{"formula": "TiMoC", "sg": "I41md", "case": "point defect W_Mo, 1 in 10", "xc": "optB86b-vdW", "density of states within about 0.4 eV of the Fermi level [states/eV per atom]": 0.662}
{"formula": "Zr3NbC4", "sg": "Cmmm", "xc": "r2SCAN", "lattice constant a [Å]": 6.582, "lattice constant b [Å]": 9.286, "lattice constant c [Å]": 3.285}
{"formula": "V3SiC", "sg": "Pnma", "xc": "r2SCAN", "lattice constant a [Å]": 6.779, "lattice constant b [Å]": 3.014, "lattice constant c [Å]": 11.14, "density [g/cm³]": 5.627, "mean distance to the nearest neighbour [Å]": 2.093, "shortest distance between two atoms [Å]": 1.970}
{"formula": "Mg2MnGaN4", "sg": "Pmn21", "xc": "HSE06", "calculated band gap [eV]": 1.64}
{"formula": "MgZnO2", "sg": "Pmc21", "case": "neutral Zn interstitial, 32-atom cell, from the pure elements", "xc": "LDA", "remark": "doubtful: it includes the strain energy of another functional's geometry", "formation energy [eV]": 3.80}
{"formula": "Sr3Fe2GaO9", "sg": "P-3m1", "case": "neutral Sr vacancy (site 1 of 2), 45-atom cell", "xc": "PBEsol", "density of states within about 0.4 eV of the Fermi level [states/eV per atom]": 0.271, "spin polarisation near the Fermi level [%]": -27.65, "net spin moment of the cell [μB]": 18.86, "largest spin moment on one atom [μB]": 2.318}
{"formula": "Ti4Rh4AsP3", "sg": "P-43m", "xc": "vdW-DF3-opt2", "formation energy [eV per atom]": -0.95}
{"formula": "Cs2AlH3F2", "sg": "Amm2", "xc": "LDA", "volume [Å³ per atom]": 18.2}